Computed values

| formula | space group | functional | result |
|---|---|---|---|
| CoInF3 | Pm-3m | r2SCAN+U | volume 14.1 Å³ per atom |
| Cu2MnTe2 | C2/c | HSE06 | theoretical band gap 0.46 eV |